Simulation summary

Within transition-state theory on ωB97M-V//r2SCAN+rVV10, the reaction RuEt(CO)2* + H2 → RuH(CO)2* + C2H6 on amorphous HfO2 with 6.7 OH per nm², carrying the product of O-H* + RuCpEt(CO)2 → O-RuEt(CO)2* + CpH (cell footprint 1.19 nm², gas pressure set to 10 Pa) (remark: not checked against measurements; one patch of a glass that a learned potential made; the precursor's own reaction is doubtful) is found to have a log10(k_rev/s⁻¹) at 250 °C of 2.0 and a log10 γ (γ = reaction probability per collision) at 250 °C of -6.1.
The reaction [C4H9S]* + AlHMe2 → Me* + [C4H9S]AlHMe (AlHMe2 = hydridodimethylaluminium) at a full inhibitor layer of butanethiol (bound by BuSH → C4H9S* + ½ H2; 5.6 per nm²) on pristine TiN(100) (cell footprint 1.78 nm², gas pressure set to 10 Pa) was studied in transition-state theory on r2SCAN+rVV10 (remark: not checked against measurements; from a constrained structure, not a true saddle; in the adsorbed product the ligand only bridges to the surface; other bonds change too; the reference layer relaxed to a lower form; the top may be a constrained point on the way into the layer; with estimated vibrations), where its log10(k_rev/s⁻¹) at 250 °C equals 6.2.
The reaction [C4H9O3Si]H* + RuO4 → [C4H9O3Si]RuO3(OH)* at a full inhibitor layer of butyltrihydroxysilane (bound by Si(nBu)(OH)3 → SiC4H11O3* + ½ H2; 5.1 per nm²), less one molecule per cell, on bare Ru(0001) (1.57 nm² cell, gas at 10 Pa) was studied in transition-state theory on r2SCAN+rVV10 (remark: not checked against measurements; from a constrained structure, not a true saddle; other bonds change too; the reference layer relaxed to a lower form; the top may be a constrained point on the way into the layer; with estimated vibrations), where its log10(k_rev/s⁻¹) at 250 °C equals -8.9.
The reaction Hf(NO3)4 → HfN4O12* (with its ring open) at a full inhibitor layer of acetic acid (bound by AcOH → C2H3O2* + ½ H2; 7.4 per nm²) on bare W(110) (1.48 nm² cell, gas at 10 Pa) was studied in transition-state theory on optB88-vdW//r2SCAN+rVV10 (remark: not checked against measurements; from a constrained structure, not a true saddle; its electronic state is in doubt; other bonds change too; the inhibitors move aside, over an unknown barrier; the top may be a constrained point on the way into the layer; with estimated vibrations), where its log10(k_rev/s⁻¹) at 250 °C equals -18.0 and its log10 γ (γ = reaction probability per collision) at 250 °C equals -12.7.